Computed values

VNb (Pm-3m), lattice parameters set to NbW values by WC => electronic density of states near the Fermi level (within about 0.2 eV) 1.917 states/eV per atom, average electron speed at the Fermi level 3.930 10⁵ m/s, maximum local spin moment 0.000 μB